DFT results

SnPd2Ca [P4/mmm] | HSE06 | elastic Debye temperature: 221.3 K
SrC2-II [C2/c] | r2SCAN | elastic Debye temperature: 280.6 K
TaS [P-6m2] | PBEsol | elastic Debye temperature: 395.3 K
Ta2V2CN3 [Pm] | PBEsol | elastic Debye temperature: 688.7 K
Al4Pd2Zn [Cmmm] | PBEsol | elastic Debye temperature: 380.9 K
PbBaCl4 [P4/mmm] | PBEsol | elastic Debye temperature: 178.0 K
TiSiO4 [C2221] | PBEsol | elastic Debye temperature: 455.6 K
InPO4 [I-4] | SevenNet-0+D3(BJ) (machine-learned potential) | elastic Debye temperature: 216.5 K
RuIr2 [P-3m1] | r2SCAN | elastic Debye temperature: 480.1 K
InGeSb2 [R-3m] | PBEsol | elastic Debye temperature: 202.7 K
InAlN2 [Pmn2_1] | PET-OMAD-S (machine-learned potential) | elastic Debye temperature: 549.2 K
Pt2PdSrO6 [Cmmm] | SOGGA | elastic Debye temperature: 358.4 K
Y2C3N6 [C2/m] | PBEsol | elastic Debye temperature: 509.8 K
Hf2TiNi [P4mm] | PBEsol | elastic Debye temperature: 284.5 K
GaCuSTe [I2_12_12_1] | r2SCAN | elastic Debye temperature: 284.5 K
Ta2SrS6 [P-31m] | PBEsol | elastic Debye temperature: 190.8 K
Ta2Sr2O7 [C2/m] | MACE-MPA-0 (machine-learned potential) | elastic Debye temperature: 256.4 K
Zn6SeTe5 [P-4m2] | PBEsol | elastic Debye temperature: 230.8 K
KPtO6I [P312] | LDA | elastic Debye temperature: 308.4 K
ZnCdBe2S4 [P3m1] | PBEsol | elastic Debye temperature: 386.5 K
Pd6CdMg3Si2 [R3m] | PET-MAD-S 1.6 (machine-learned potential) | elastic Debye temperature: 346.1 K
FrGaO2 [I-42d] | r2SCAN | elastic Debye temperature: 264.9 K
ZnIr3 [I4/mmm] | PBEsol | elastic Debye temperature: 373.0 K
NiP2 [Pnnm] | PBEsol | elastic Debye temperature: 581.2 K
Cd4S3Te [Pm] | PET-OMat-S+D3(BJ) (machine-learned potential) | elastic Debye temperature: 184.8 K
CuTa2 [P2_1/m] | PBEsol | elastic Debye temperature: 251.6 K
Ga2ScN3 [Imm2] | PBEsol | elastic Debye temperature: 507.2 K
AlCa3O4F [I4/mcm] | PBEsol | elastic Debye temperature: 635.8 K
ZnCuRu2 [P4mm] | HSE06 | elastic Debye temperature: 450.3 K
GaIn3PSb3 [Pm] | PBEsol | elastic Debye temperature: 214.9 K
SnMgN2 [I4_1/amd] | HSE06 | elastic Debye temperature: 678.0 K
Ca2PdH4 [I4/mmm] | PBEsol | elastic Debye temperature: 421.4 K